C interstitial near the SiO2/4H-SiC(11-20) interface, 0.7 Å into the amorphous SiO2 from interface 2, bonded to 1 C + 1 O at charge +2, bonded to 1 C + 1 O + 1 Si at charge -2 / TASK (remark: one site in one model; the same calculation in HSE06 missed its lab check) / effective Hubbard correlation energy U of the defect at charge +1 -1.21 eV / effective Hubbard correlation energy U of the defect at charge 0 3.06 eV / effective Hubbard correlation energy U of the defect at charge -1 0.74 eV